First-principles data

Compound  Space group  System  Method  Remark  Result
BN  F-43m  Mn on B's site, net spin 1 μB at charge +1 and 2 μB at charge 0, in a metastable form at charge 0  HSE06 hybrid DFT  a lower electronic state was found; such values missed their lab check  PL FWHM (0 K, electron capture, initial charge +1) 0.49 eV; luminescence band width at 0 K for capture of a hole by the defect with charge 0 0.54 eV
ordered Hf0.5Zr0.5O2  Pc  Y substitutional on Zr next to an Al substitutional on Zr (YZr–AlZr), polar orthorhombic phase, Hf and Zr in alternate (001) planes, charge -1, spin 1/2, about C1 symmetry, nucleus: Y with 8 O at 2.14 to 3.04 Å, part of the defect, 2.58 Å from the atom with the most spin  PBEsol on HSE06 geometries  this charge is never the stable one; the isotropic part lacks core polarization  ⁸⁹Y isotropic hyperfine coupling constant 0.96 MHz; axial component b of the ⁸⁹Y hyperfine tensor (where A∥ = a + 2b) -0.88 MHz
monoclinic HfO2  P2_1/c  As substitutional on Hf (AsHf), charge +1  HSE06 hybrid DFT  -  4th shortest As–O interatomic distance 1.86 Å; bond-stretching force constant k between As and its 4th closest O atom 6.0 eV/Å²; 5th shortest As–O interatomic distance 1.90 Å; bond-stretching force constant k between As and its 5th closest O atom 4.1 eV/Å²; 6th shortest As–O interatomic distance 2.07 Å; bond-stretching force constant k between As and its 6th closest O atom -4.4 eV/Å²
F on O's site in amorphous In-Ga-Zn oxide (In:Ga:Zn = 1:1:2)  -  at an O site originally bonded to Ga at 1.82 Å, Zn at 1.96 Å, Zn at 1.97 Å  DD-PBE0  a learned potential made the glass; not checked against measurements; one site in one model; includes a lasting rearrangement of the glass  (+/−) level's depth below the conduction band minimum -0.52 eV
polar orthorhombic (Pca21) ZrO2 with Ga on 6.25% of the cation sites and compensating vacancies on 1.56% of the O sites  -  (001) film at +2% biaxial strain, one quasi-random Zr30Ga2O63 cell, uniform polarization reversal with oxygen crossing the cation planes, through Pbcm  DFT (PBEsol)  the same calculation in r2SCAN+rVV10 missed its lab check; real films switch at far lower fields  E_c,int from the path's maximum slope, forward direction 15.9 MV/cm; theoretical intrinsic coercivity from the steepest slope of the polarization-reversal path, backward 14.1 MV/cm
ScAl  Pm-3m  Cd substitutional on Sc (CdSc)  r2SCAN meta-GGA  not checked against measurements  Cd impurity formation energy, referenced to bulk Cd and bulk Sc 1.30 eV
otherwise hydrogen-terminated Si(001) 2x1 surface  -  reaction B(CH3)3(g) → B(CH3)2* + CH3* (dissociative adsorption) at neighbouring atoms of two dimers in one row (bare Si and bare Si), 2.36 nm² cell  r2SCAN+rVV10  this method missed its lab check on barriers  activation energy from the adsorbed state 0.18 eV; relative energy of the transition state (zero = separated reactants) -0.32 eV; reverse barrier 1.97 eV; overall reaction barrier, maximum energy rise from any state to a subsequent state 0.18 eV
hexagonal La2O3  -  N substitutional on O next to a N substitutional on O (NO–NO), charge +3, spin 1/2, on the O site with 4 La at a mean 2.39 Å and the O site with 4 La at a mean 2.39 Å, about Ci symmetry, nucleus: La with 6 O at 2.34 to 2.64 Å and 1 N at 2.99 Å, 2.99 Å from the atom with the most spin, mean of 2 alike  DD-PBE0 on HSE06 geometries  the isotropic part lacks core polarization  ¹³⁹La isotropic hyperfine coupling constant -3.31 MHz; anisotropic ¹³⁹La hyperfine coupling constant b (A∥ = a + 2b) -0.24 MHz
complex of SnH(CH3)3 with BH2CH3 formed when Sn(CH3)4 and BH3 exchange ligands in the gas phase  -  singlet  PBE0-D3(BJ)//ωB97X-D3(BJ)  not checked against measurements  relative enthalpy at 298 K (vs. separated reactants) -91.0 kJ/mol
O vacancy with added NH near the interface of amorphous SiO2 on amorphous InGaZnO4  -  0.7 Å into the amorphous InGaZnO4 from interface 2  TASK  one site in one model; shallow levels aren't counted  stable charge state q at E_F = E_V (amorphous InGaZnO4) 2 e; equilibrium charge state at E_F = E_C in a-InGaZnO4 0.00 e
amorphous In-Ga-Zn-O (In:Ga:Zn = 3:2:1)  -  O atom (bonded to 3 In and 1 Ga at 1.94 to 2.50 Å), defect-free, quenched sample 5  r2SCAN with semicore states  such values missed their lab check; a learned potential made the glass  C_Q (e²qQ/h) of ¹⁷O 3.94 MHz
amorphous Ga-Zn-O with Ga:Zn = 5:1  -  Ga atom (bonded to 4 O; 3.98 Å from the defect) at interstitial H (charge +1; as a hydroxyl; nearest metals Ga at 2.3 Å, Ga at 2.8 Å, Ga at 2.9 Å, Zn at 2.9 Å and Ga at 3.1 Å)  LAK on r2SCAN geometries  such values missed their lab check; a learned potential made the glass  quadrupole interaction constant C_Q of the ⁷¹Ga nucleus 30.6 MHz
reaction SiBrCl3* → SiCl3* + Br* on Si-terminated ZrSi2(021) (axes c < a < b)  -  -  harmonic transition-state theory on r2SCAN+rVV10//rev-vdW-DF2  the same calculation in rev-vdW-DF2 missed its lab check on barriers; DFT didn't follow the whole path  log10(k_f/s⁻¹) at 200 °C 9.3; log10(k_f/s⁻¹) at 300 °C 9.8; log10(k_f/s⁻¹) at 400 °C 10.2; lg(k_rev/s⁻¹) at 300 °C, site-normalised, unit coverages -7.1; log10 of the reaction probability per gas-surface collision at 300 °C -3.5
zero-bias MIM junction of FE ZrO2(111) (Pca2_1) with Ru(0001) on both sides  -  6 cation planes thick, hcp Ru strained to fit the film, abrupt single-domain model, polarization counted from cubic fluorite, with 1/2 O removed for each outermost cation at its top interface, polarized toward the top interface  r2SCAN+rVV10  not checked against measurements; includes any change in the interface's reconstruction  energy relative to the stoichiometric interface (O2 reference at 0 K, uncorrected) 3.81 eV per O removed
amorphous In-Ga-Zn-O (In:Ga:Zn = 1:3:2)  -  O atom (bonded to 1 In and 2 Ga; 3.79 Å from the defect) at an O vacancy (charge +2; the missing O was bonded to 2 Ga and 1 Zn; nearest metals Ga at 1.9 Å, Zn at 2.6 Å, Ga at 2.6 Å, Ga at 3.3 Å and Zn at 3.4 Å)  HSE06 on r2SCAN geometries  such values missed their lab check; a learned potential made the glass  C_Q (e²qQ/h) of ¹⁷O 4.62 MHz
Al  Fm-3m  W_Al-N_i pair, 108-site supercell, 3.50 Å apart, sharing 2 host neighbours, N beside 4 Al  PBEsol on rescaled r2SCAN geometries  not checked against measurements; the interaction reaches far, so further shells and periodic images may matter; may not be converged with the k-mesh  binding energy of the complex (positive if association is favoured) -0.107 eV
SiH2(NHtBu)2 adsorbed on bare rutile TiO2(110)  -  coverage 0.65 per nm², intact  r2SCAN+rVV10  not checked against measurements; depends on the slab's thickness; at best metastable, as a reacted form is lower in r2SCAN+rVV10  energy of adsorption, negative when adsorption is favorable -2.03 eV
bare (0001) face of beta-Si3N4  -  intact adsorbed octafluorocyclobutane, coverage 0.67 per nm²  r2SCAN on r2SCAN+rVV10 geometries  the surface is metastable, as it has a lower form; at best metastable, as a reacted form is lower  adsorbate-induced VL shift vs. the surface before adsorption -0.47 eV
a single Ag adatom at a close-packed step of Ta(110)  -  -  transition-state theory on r2SCAN+rVV10 with PBEsol's prefactor  this method missed its lab check on barriers; the program warned about an electronic state; the slab's magnetism may be an artefact  hop frequency per pathway on the terrace at 25 °C 9.6e+06 s⁻¹; hop frequency per pathway on the terrace at 100 °C 9.9e+07 s⁻¹; hop frequency per pathway on the terrace at 250 °C 1.4e+09 s⁻¹; hop frequency per pathway on the terrace at 400 °C 6.3e+09 s⁻¹
Ga-site-doped InGaZnO4 (R3m, W/(W + Ga) = 6.25 at.%, N_W = 7.7×10²⁰ cm⁻³)  -  crystal with Ga and Zn in separate layers, periodic array of neutral dopants, at the undoped r2SCAN lattice, site symmetry 3m, no spin-orbit coupling  LAK on r2SCAN geometries  not checked against measurements; another form is close in energy, and other methods may prefer it  total spin moment per impurity 2.02 Bohr magnetons; W magnetic moment 1.55 Bohr magnetons; magnetization on the sites adjacent to W 0.16 Bohr magnetons
NbAl3  I4/mmm  P interstitial defect (P_{i}), most stable site, P next to 5 Al and 3 Nb, host Al displaced off the lattice sites, P taken from PH3 with release of H2  RPBE on rescaled r2SCAN geometries  not checked against measurements  E_sol (no ZPE) 4.02 eV; solution energy including r2SCAN zero-point energy 3.86 eV
zinc on the aluminum site near the interface of a-Al2O3 on a-InGa3Zn2O8  -  4.8 Å into the amorphous Al2O3 from interface 2, at a site bonded to 5 O  TASK  one site in one model; shallow levels aren't counted; a stable charge may be missing  stable defect charge from VBM to CBM of amorphous InGa3Zn2O8 -1 e
AlN  -  Sc substitutional on Al next to a C substitutional on N (ScAl–CN), charge +3  r2SCAN meta-GGA  such values missed their lab check; an unsure alignment  initial-state shift in N 1s core-electron binding energy (ΔCEBE) from its perfect-crystal value, for a single atom 2.4 Å from the defect center 3.73 eV; initial-state shift in N 1s core-electron binding energy (ΔCEBE) from its perfect-crystal value, for a single atom 2.7 Å from the defect center 1.14 eV; N 1s binding energy shift from the defect-free crystal in the initial-state approximation, for one atom 2.9 Å from the defect centre (lower value of 2 site types at this distance) 1.03 eV; initial-state N 1s core-level shift (CLS, binding-energy scale) from pristine bulk for one atom in the shell 2.9 Å from the defect center, higher in value of the shell's 2 site classes 1.38 eV; initial-state shift in N 1s core-electron binding energy (ΔCEBE) from its perfect-crystal value, for a single atom 3.0 Å from the defect center 1.01 eV; initial-state shift in N 1s core-electron binding energy (ΔCEBE) from its perfect-crystal value, for a single atom 3.1 Å from the defect center 1.12 eV
4H-SiC  -  F interstitial defect next to a Be substitutional on Si (F_{i}–Be_{Si}), 4H polytype, charge 0, spin 1/2, on the hexagonal site of Si, about Cs symmetry, nucleus: C with 3 Si at 1.84 to 1.85 Å, with the most spin  r2SCAN on HSE06 geometries  -  atomic spin population (Voronoi partitioning) 0.647 electrons